Calculated properties

| formula | space group | theory | result |
|---|---|---|---|
| Au2KPSe4 | I222, no. 23 | SevenNet-l3i5 (machine-learned potential) | volume 30 Å3/atom |
| Mg3HgZn4S8 | P3m1 | DFT (PBEsol) | hole effective mass (harmonic mean over directions) 0.541 mₑ |